At the PBE+U level, orthorhombic Cr2MnO5 (Cmcm, No. 63) shows a largest on-site spin moment of 3.540 Bohr magnetons. According to rSCAN, tetragonal Ni2PtPd2Fe5 (P4mm, No. 99) has an average DOS within approximately ±0.2 eV of the Fermi level of 0.686 states/eV per atom, a spin polarization near the Fermi level of -60.40 % and a largest on-site spin moment of 3.165 Bohr magnetons.